Simulation summary

* sodium magnesium nitride (NaMgN) (space group #129): r2SCAN heat of formation -0.4 eV/atom
* palladium platinum telluride (PdPt<sub>4</sub>Te<sub>8</sub>) (space group #164): r²SCAN+rVV10 heat of formation -0.4 eV/atom
* zinc beryllium selenide (Zn<sub>4</sub>Be<sub>12</sub>Se<sub>15</sub>) (space group #217): r²SCAN+rVV10 heat of formation -0.8 eV/atom
* Ca<sub>23</sub>PtSb<sub>8</sub>(BO<sub>3</sub>)<sub>8</sub> (space group #143): r²SCANh heat of formation -2.6 eV/atom
* Ni<sub>23</sub>Ge<sub>6</sub>Se<sub>4</sub> (space group #38): r²SCAN+rVV10 heat of formation -0.3 eV/atom
* HfB<sub>2</sub>O<sub>5</sub> (space group #152): r2SCAN heat of formation -2.9 eV/atom
* KNb<sub>8</sub>P<sub>4</sub>Se<sub>8</sub> (space group #187): r²SCAN+rVV10 heat of formation -1.1 eV/atom
* platinum gallium silicide (Pt<sub>2</sub>GaSi<sub>3</sub>) (space group #160): r2SCAN heat of formation -0.5 eV/atom